Computed values

1. methylated amorphous SiO2 with 2.8 Si-CH3/nm² and 1.4 OH/nm² (model of SiOCH), reaction O-[C3H9Si]* + Ta(NtBu)(NMe2)3 → O-Ta(NtBu)(NMe2)2* + [C3H9Si]NMe2 (Ta(NtBu)(NMe2)3 = (tert-butylimido)tris(dimethylamido)tantalum) at a full inhibitor layer of (dimethylamino)trimethylsilane (bound by SiMe3(NMe2) + H* → SiC3H9* + C2H7N; 0.7 per nm²), A = 1.45 nm², P = 10 Pa: transition-state theory on optB88-vdW//r²SCAN+rVV10 (remark: not checked against measurements; from a constrained structure, not a true saddle; one patch of a glass that a learned potential made; the slab may have a lower form; with estimated vibrations) log10 of the net rate per site in s⁻¹ at 150 °C, for this reaction in the absence of competing ones -12.3, log10 of the net rate per site in s⁻¹ at 250 °C, for this reaction in the absence of competing ones -10.6, log10 of the net rate per site in s⁻¹ at 350 °C, for this reaction in the absence of competing ones -9.4